DFT results

Formula	Symmetry	Case	Method	Remark	Effective mass of electrons [m_0]
NaZnHCl2	Pmmm, no. 47	at 5 GPa	DFT-LDA	-	0.69
Cs4InNbBr12	R-3m	+1.6% uniaxial strain along [11-20]	GGA-PBE	doubtful	2.77
Zn4Te2SSe	Amm2	at 2 GPa	TASK	-	0.22
MgZnHf2O6	R3	-	GGA-PBEsol	-	0.42
Rb$_{2}$Na$_{2}$OBr$_{2}$	I4/mmm, No. 139	-	PBE+D3(BJ)	-	0.38
ScIn$_{3}$O$_{6}$	P$\bar{3}$m1, No. 164	-	DFT-LDA	-	0.22
ZrGeTe$_{4}$	Cmc2$_{1}$, No. 36	-	r2SCAN meta-GGA	-	0.37
Au$_{2}$BiSbSe$_{4}$	Cc, No. 9	lattice parameters set to Au$_{2}$BiSbS$_{4}$ values	PBE+D4	-	0.55